Within r²SCAN, platinum diffusion along the Σ5 (310)[001] symmetric tilt grain boundary in fcc copper (remark: this method missed its lab check) is found to have an activation energy for diffusion along [001] (including any defect formation energy) of 1.39 eV, an activation energy for diffusion along [1-30] (including any defect formation energy) of 1.49 eV, an activation energy in the easiest direction minus the bulk value of -0.92 eV and an activation enthalpy of s·δ·Dgb relative to volume diffusion, lowest-energy direction of -1.29 eV.

sulfur diffusion along the Σ5 (210)[001] symmetric tilt grain boundary in fcc silver was studied in r²SCAN (remark: this method missed its lab check), where its activation energy for diffusion along [1-20] (including any defect formation energy) equals 0.55 eV.

Within r²SCAN, O diffusion along the Σ3 (112)[1-10] symmetric tilt grain boundary in fcc Rh (remark: this method missed its lab check) is found to have an activation energy for diffusion along [1-10] (including any defect formation energy) of 0.57 eV, an activation energy for diffusion along [11-1] (including any defect formation energy) of 1.52 eV, an activation energy in the easiest direction minus the bulk value of -0.96 eV and an activation enthalpy of s·δ·Dgb relative to volume diffusion, lowest-energy direction of -1.95 eV.

Within RPBE, O diffusion in bulk hcp Ru (remark: the same calculation in r2SCAN missed its lab check) is found to have an overall diffusion activation energy (migration plus any defect formation) of 0.99 eV.

Within GGA-PBEsol, F diffusion in bulk fcc Al (remark: the same calculation in r2SCAN missed its lab check) is found to have an overall diffusion activation energy (migration plus any defect formation) of 0.64 eV.